Simulation summary

## AlAs₂Ga [#21]
GFN1-xTB (tight binding) results
cell volume per atom: 22.8 Å³ per atom

## Ta2WZrSi4 [Pmm2]
TPSS results
calculated band gap: 0.00 eV

## Ga2PBr [R3m]
PBEsol+D3 results
cell volume per atom: 25.2 Å³ per atom

## Pb₂SSe [#166]
DFT (PBEsol) results
wavenumber of the lowest-lying optical phonon at the Brillouin zone centre (negative if imaginary): 53.71 1/cm

## La₄O₁₂Zr₃ [#148], -1% isotropic strain within the (0001) plane
DFT (PBEsol) results
cell volume per atom: 13.4 Å³ per atom

## CSi₃ [#115]
GFN1-xTB (tight binding) results
remark: without LO-TO splitting
top zone-centre optical mode: 526 1/cm

## CsKV2F8 [P4/nmm]
PBE+U results
cell parameter a: 7.867 Å
lattice constant c: 6.362 Å

## 1T-HfSe₂, uniaxial [112̄0] strain of -1%
PET-OMat-S+D3(BJ) (machine-learned potential) results
cell volume per atom: 24.1 Å³ per atom